SevenNet-0 (machine-learned potential) gives BaMg2La (Fm-3m) a lowest optical phonon at the zone centre (negative if imaginary) of 72.77 cm⁻¹.

r²SCAN gives Al2PAs (P-4m2) (on the lattice of Ga2PAs) a lowest optical phonon at the zone centre (negative if imaginary) of 93.86 cm⁻¹.

PET-OMat-S (machine-learned potential) gives Cu3SbTe4 (I-42m) a lowest optical phonon at the zone centre (negative if imaginary) of 46.49 cm⁻¹.

r²SCAN predicts that MgLi2SiS4 (I-42m) has a lowest optical phonon at the zone centre (negative if imaginary) of 123.9 cm⁻¹.

PET-OMAD-S (machine-learned potential) predicts that Sc4Sb3Se (Cmmm) has a lowest optical phonon at the zone centre (negative if imaginary) of 62.80 cm⁻¹.

MACE-MPA-0 (machine-learned potential) predicts that Ta4Fe2NiPtSn4 (I-4) has a lowest optical phonon at the zone centre (negative if imaginary) of 80.13 cm⁻¹.

PET-MAD-S 1.6 (machine-learned potential) predicts that Li2CdGeS4 (I-42m) has a lowest optical phonon at the zone centre (negative if imaginary) of 81.98 cm⁻¹.

r²SCAN predicts that Co4Au5In (P4/mmm) (remark: doubtful: it relaxed to a cell whose proportions differ from the given one's by over 8%) has a lowest optical phonon at the zone centre (negative if imaginary) of 17.61 cm⁻¹.

MACE-MPA-0 (machine-learned potential) predicts that RuInS4 (P21/c) has a lowest optical phonon at the zone centre (negative if imaginary) of 58.58 cm⁻¹.

PET-OMAD-S (machine-learned potential) predicts that Sr2Ca2Sb2S (I4/mmm) has a lowest optical phonon at the zone centre (negative if imaginary) of 48.81 cm⁻¹.

PBEsol predicts that MgHgPb2P4 (I-4) has a lowest optical phonon at the zone centre (negative if imaginary) of 41.99 cm⁻¹.

PET-OMAD-S (machine-learned potential) predicts that Ga7N3P3As (Imm2) has a lowest optical phonon at the zone centre (negative if imaginary) of 54.57 cm⁻¹.

MACE-MPA-0 (machine-learned potential) predicts that TaZnTl2 (P4/mmm) has a lowest optical phonon at the zone centre (negative if imaginary) of 45.97 cm⁻¹.

rev-vdW-DF2 predicts that ZrSn2S6 (P-31m) has a lowest optical phonon at the zone centre (negative if imaginary) of -45.72 cm⁻¹.

PBEsol gives Ni6Ga2Zn (C2/m) a lowest optical phonon at the zone centre (negative if imaginary) of -78.84 cm⁻¹.

MACE-MPA-0 (machine-learned potential) predicts that MoCuCo (P21/m) has a lowest optical phonon at the zone centre (negative if imaginary) of 109.8 cm⁻¹.